Calculated properties

At the SevenNet-l3i5 (machine-learned potential) level, the $\mathrm{V_{N}}^{×}$ defect in Zr$_{6}$NO$_{2}$ (space group Pnnm, No. 58) (relative to the pure elements, supercell of 36 atoms) shows an energy of formation of 3.3 eV.
According to PBEsol, ordered Mg$_{0.8}$Zn$_{0.2}$Rh (110) (space group P4/mmm, No. 123) (4.3 Å slab) has a surface energy per unit area of 1.7 J m⁻².
At the DD-r²SCANH level, TlAgAlF5 (space group Imm2) shows a computed energy band gap of 7.2 eV.
At the vdW-DF3-opt1 level, CoFe$_{7}$ (space group P-6m2, No. 187) (remark: doubtful: the cells may be in different spin or electronic states, so their differences needn't come from the stated change) shows a DOS near E$_{F}$ (about ±0.4 eV) of 1.375 states/eV per atom.
According to PBEsol+SOC, CeNi2Ge2 (space group I4/mmm) has a magnetic moment of 0.0 μB per atom.
According to PBEsol, Ni (space group R-3m) has a lattice constant a of 2.447 Å, a lattice parameter c of 18.06 Å, a crystal density of 9.368 g/cm^3, an average distance from each atom to its closest neighbor of 2.447 Å and a minimum nearest-neighbour distance of 2.447 Å. Experiment gives Ni (cubic, Fm-3m) a density of 8.9 g/cm³ (293 K).
At the PBEsol level, AlGa$_{7}$P$_{4}$As$_{4}$ (space group R3m, No. 160) shows a computed widest DOS gap near the Fermi level E$_{F}$ of 1.018 eV and a computed energy separation between the highest filled and lowest empty states of 1.018 eV.
At the PET-OMat-S (machine-learned potential) level, CuNi$_{5}$ (101) (space group P4/mmm, No. 123) (7.2 Å slab) shows a surface energy per unit area of 2.3 J m⁻².
According to r²SCAN, CdPb$_{3}$SeTe$_{3}$ (010) (space group Cm, No. 8) (8.8 Å slab) has an ionization potential of 5.0 eV.
According to HSE06, a (100)-oriented slab of CoBaSi$_{2}$ (thickness: approx. 10 Å, indexing: ordered cell, substitution: Sr for outermost Ba) has a computed energy band gap of 0.0 eV.
According to LDA, the (110) surface of Mg3PdIn (space group C2/m) (8.3 Å film) (remark: doubtful: it includes the strain energy of another functional's geometry) has a surface energy per unit area of 1.1 J m⁻².
At the HSE06+D3 level, SiP (space group R-3m) shows a lattice constant a of 3.511 Å, a lattice parameter c of 23.05 Å, a crystal density of 2.391 g/cm^3, an average distance from each atom to its closest neighbor of 2.254 Å and an average layer-to-layer distance of 7.684 Å. When SiP (Cmc21) is measured, the density is 2.4 g/cm³ (powder).